Simulation summary

crystal & space group & system & experiment & functional & result \\
\hline
intermetallic Hf2CuAg & Cmm2, No. 35 & - & - & v2-sregTM & DOS near EF (about ±0.4 eV) 0.522 states/eV per atom \\
TiNbSSe3 & P3m1, No. 156 & - & - & HSE06+D3(BJ) & K0 57 GPa \\
HgScAu2Si2 & Amm2 & - & - & HSE03 & atomic volume 18.4 Å³ per atom \\
W3GeSi2 & P4/mmm, No. 123 & - & - & r2SCAN & c-axis resistivity–mean free path product 9.011 10⁻¹⁶ Ω m² \\
intermetallic W2Au3Zn & P4/mmm, No. 123 & - & - & PBEsol & elastic tensor component C33 251.7 GPa; elastic tensor component C44 74.17 GPa; unscreened plasma energy averaged over polarisation directions 6.132 eV; unscreened plasma energy in the basal plane 6.951 eV; free-carrier plasma energy in the c direction 4.019 eV; directionally averaged resistivity–mean free path product 8.643 10⁻¹⁶ Ω m² \\
AlB3P2Bi2 & Cmm2, No. 35 & - & - & r2SCAN-L & ΔHf 0.36 eV per atom \\
Mg6SSe2Te3 & Pm & -2.4% biaxial strain in the (100) plane & - & r2SCAN & distance from S to its farthest first-shell neighbor 2.508 angstrom; ε⊥ (normal to the (100) plane) 2.476 % \\
gallium oxide & R-3, No. 148 & at 9 GPa & Ga2O3 (alpha, R-3c) at ambient pressure: density 6.44 g/cm³ & r2SCAN & cell length a 4.970 angstrom; cell length c 13.54 angstrom; crystallographic density Dx 6.447 g/cm³; average nearest-neighbor distance 1.884 angstrom; minimum distance from Ga to its nearest neighbors 1.865 angstrom; distance from Ga to its farthest first-shell neighbor 1.963 angstrom \\
Ba4Zn2AsP3 & Cm & - & - & PET-MAD-S 1.6+D3(BJ) (machine-learned potential) & ΔHf -1.16 eV per atom \\
PtSBr2 & P21/m & - & - & r2SCAN+rVV10 & lowest Γ-point phonon frequency excluding acoustic modes (imaginary reported as negative) 36.23 cm⁻¹ \\
Ti6InBi & Pm-3 & - & - & r2SCAN & ΔHf -0.17 eV per atom \\
Sr2CuZn & R3m & +2.4% uniaxial strain along [11-20] & - & r2SCAN & atomic volume 33.0 Å³ per atom \\